Compound, Space group, System, Theory, Remark, Result
gas-phase dissociation BMeF2⁺ → BMeF + F⁺, -, -, ωB97M-V//ωB97X-D3(BJ), not checked against measurements; a structure keeps a stray imaginary mode, dissociation energy at 0 K 13.13 eV
a-InZnO (In:Zn = 5:1), -, "O atom (bonded to 4 In; 2.89 Å from the defect) at interstitial H (charge +1; as a hydroxyl; nearest metals In at 2.5 Å, In at 2.6 Å, In at 2.7 Å, In at 2.9 Å and In at 3.0 Å)", HSE06 on r2SCAN geometries, such values missed their lab check; a learned potential made the glass, quadrupole coupling C_Q of ¹⁷O 3.55 MHz
antipolar orthorhombic Pbca HfO2 with 3.12% uncompensated O vacancies on the O sites, -, "Hf32O62 supercell, zero stress", LDA, not checked against measurements, energy relative to the polar Pca21 phase -20.2 meV per formula unit
clean platinum (111) surface, -, "reaction BuSH → C4H9S* + H* (by C-H scission; BuSH = butanethiol), 1.07 nm² periodic slab, gas held at 10 Pa", transition-state theory on rev-vdW-DF2//r2SCAN+rVV10, this method missed its lab check on sticking probabilities; its electronic state is in doubt; with estimated vibrations, log10 of the rate constant of the reaction from the adsorbed state in s⁻¹ (250 °C) 4.7
Ta atom inserted into amorphous Ti37Al27C36, -, "relaxed from the largest voids, site-averaged", r2SCAN, a learned potential made the glass, magnetic moment of Ta (at the easiest hop's saddle) 0.0 μB; distance from Ta to its nearest atom (at the easiest hop's saddle) 2.31 Å
unsupported 8-cation-layer (110) slab cleaved from ferroelectric o-Hf0.5Zr0.5O2 (Pca21), -, "polar c axis, layer-by-layer Hf/Zr ordering, 2 adsorbed H2O per face per 37 Å² surface unit cell", r2SCAN+rVV10, not checked against measurements; sensitive to the arrangement of H, "magnitude of the difference between its faces' vacuum levels 0.13 eV; change in ionisation energy from the bare film (from the bulk band edge, mean of both faces) 0.59 eV"
gaseous Mo(CO)(CNMe), -, name: carbonyl(methyl isocyanide)molybdenum, binary-encounter-Bethe (BEB) theory on Hartree-Fock orbitals with an ωB97M-V threshold, not checked against measurements; Hartree-Fock's electronic state may differ from DFT's; a ground state's spin is unsure, total electron-impact ionization cross section at 50 eV 14.8 Å²; total electron-impact ionization cross section at 70 eV 15.6 Å²; total electron-impact ionization cross section at 100 eV 15.2 Å²; total electron-impact ionization cross section at 200 eV 12.2 Å²; total electron-impact ionization cross section at 500 eV 7.28 Å²; total electron-impact ionization cross section at 1000 eV 4.44 Å²
Au, Fm-3m, "(111) cleavage through a layer of substitutional Sn on Au sites, Sn areal density 3.39 nm⁻², i.e. 1 per 4 in-plane primitive cells, uncharged cell, interlayer spacing 2.38 Å at the cut", r2SCAN, this method missed its lab check, "change in the relaxed work of separation per Sn atom (its segregation energy from the crystal to the new surface, negative if it embrittles) -0.76 eV; relative change in the relaxed work of separation (from the pure crystal's) -23.2 %"